| Compound | Symmetry | Case | Theory | ΔE_sub [eV] |
|---|---|---|---|---|
| InGaAl2Sb4 | Amm2 | Sn substituting for Ga, 1 in 4 | PBEsol | 0.68 |